The Be–Si complex (Be_Al–Si_Al) in wurtzite AlN (charge +1, spin 1/2, about Cs symmetry, nucleus: Al with 4 N at 1.87 to 1.90 Å, 1.89 Å from the atom with the most spin, mean of 2 alike) was studied in PBEsol on HSE06 geometries (remark: the isotropic part lacks core polarization), where its isotropic ²⁷Al HFCC equals -21.4 MHz and its ²⁷Al anisotropic hyperfine constant b (A∥ = a + 2b) equals 0.72 MHz. The Rh interstitial (Rh_i) in α-Al2O3 (charge +2, spin 1/2, about Ci symmetry, nucleus: Al with 6 O at 1.80 to 2.10 Å, 2.86 Å from the atom with the most spin, mean of 2 alike) was studied in DD-PBE0 on HSE06 geometries (remark: the isotropic part lacks core polarization), where its isotropic ²⁷Al HFCC equals -3.05 MHz and its ²⁷Al anisotropic hyperfine constant b (A∥ = a + 2b) equals 0.67 MHz. Within PBEsol on HSE06 geometries, the Al–Zn complex (Al_Ga–Zn_Ga) in α-GaN (charge 0, spin 1/2, about C1 symmetry, nucleus: Al with 4 N at 1.86 to 1.91 Å, part of the defect, 3.83 Å from the atom with the most spin) (remark: the isotropic part lacks core polarization) is found to have an isotropic ²⁷Al HFCC of -2.28 MHz and a ²⁷Al anisotropic hyperfine constant b (A∥ = a + 2b) of 0.12 MHz.